First-principles data

Formula & Symmetry & System & Theory & Remark & Resistivity ρ at 300 K [μΩ cm] \\
\hline
V2AgCu & P4mm & - & r2SCAN & - & 62.2 \\
orthorhombic Ti₃MoC₃N & #38 & - & PBEsol & - & 28.1 \\
rhombohedral Nb₃Mo₃PtAl & #146 & - & PBEsol & doubtful & 218.8 \\
orthorhombic Sc₂TiN₃ & #71 & fixed Sc₂ZrN₃ cell & r2SCAN & - & 36.6 \\